DFT results

BiGaSb2Se6, neutral antimony-site vacancy (5-fold site) in a sheet, 20 atoms/cell by r2SCAN → total magnetic moment per cell 1 μ_B, highest spin moment of any atom 0.311 μ_B